Computed values

Q: What does PBE give for γ-CuTi?
A: The lattice constant a is 3.124 Å, the c is 5.913 Å, the density ρ is 6.414 g/cm^3, the average nearest-neighbor distance ⟨d_NN⟩ is 2.604 Å and the shortest nearest-neighbor distance is 2.567 Å.
Experiment gives it a = 3.13, c = 5.91 Å (γ, tetragonal, X-ray powder diffraction). Experiment gives CuTi (amorphous) a density of 6.25 g/cm³.